Simulation summary

ZnC2PH6F in P21/c by r2SCAN+rVV10 → formation energy per atom -0.51 eV atom⁻¹
rock-salt ScC by r2SCAN → formation energy per atom -0.25 eV atom⁻¹
LiSrH2Br in #99 by r2SCAN → formation energy per atom -1.08 eV atom⁻¹
ZnIr2Te4 in #227 by r2SCAN+rVV10 → formation energy per atom -0.32 eV atom⁻¹
YCuS2 in Pnma by r2SCAN → formation energy per atom -1.60 eV atom⁻¹
TaBr2F2 in #71 by rev-vdW-DF2 → formation energy per atom -2.05 eV atom⁻¹
Li2Sc2Sb2O in #139 by r2SCAN+rVV10 → formation energy per atom -1.52 eV atom⁻¹
Y2Pd2In in P4/mbm by r2SCAN → formation energy per atom -0.92 eV atom⁻¹